Computed values

crystal, space group, case, method, remark, result
wurtzite magnesium selenide, -, -, r²SCAN, -, average static dielectric constant 6.6; mean polar phonon frequency 43 meV; average phonon energy 24 meV
α-strontium bromide, -, at 300 kelvin, r2SCAN+rVV10, -, force from third-order IFCs as % of that from second-order IFCs at classical thermal displacements 22; 100 × τ_4ph⁻¹/τ_total⁻¹ for heat-carrying modes 13; off-diagonal contribution to lattice thermal conductivity in percent 51
Zn2InGaO5, P63/mmc, electrons, HSE06+SOC, -, thermoelectric power at 600 K and a carrier density of 1e+18 cm⁻³ -410 uV/K; thermoelectric power at 600 K and a carrier density of 1e+19 cm⁻³ -222 uV/K; thermoelectric power at 600 K and a carrier density of 1e+20 cm⁻³ -78 uV/K
matlockite-type terbium oxychloride, -, at 600 kelvin, r²SCAN, -, frequency at which the normalised accumulated lattice thermal conductivity reaches 50% 87 cm-1; frequency at which the normalised accumulated lattice thermal conductivity reaches 90% 442 cm-1
Ti2FeNiSb2, R3m, -, r²SCAN, -, average vibrational frequency of the titanium atoms 233 cm-1; average vibrational frequency of the iron atoms 253 cm-1; average vibrational frequency of the nickel atoms 207 cm-1; average vibrational frequency of the antimony atoms 160 cm-1
B8O, Cm, at 600 kelvin, r²SCAN, -, lattice contribution to the thermal conductivity parallel to a 44 W/mK; phonon thermal conductivity along b 38 W/mK; phonon thermal conductivity parallel to c 32 W/mK
AgCuHgGeSe4, I-4, -, r2SCAN+SOC, "The undoped crystal's own electrons and holes change the coefficient by 10 μV/K or more up to 10¹⁹ per cm³ at 300 K, up to 10²⁰ at 600 K and up to 10²⁰ at 900 K, and the second set's often at heavier doping and lower temperature too. Those values, of which some even have their sign reversed, hang on the gap, and on giving electrons and holes the same relaxation time. r2SCAN can close a real gap", intrinsic thermopower at 300 K -64 uV/K; intrinsic thermopower at 600 K -57 uV/K; intrinsic thermopower at 900 K -71 uV/K
hexagonal close-packed aluminum, -, -, r²SCAN, -, rms vibrational amplitude of aluminum in the c direction at 298 K 0.101 angstrom; rms displacement of Al perpendicular to c at 298 K 0.095 angstrom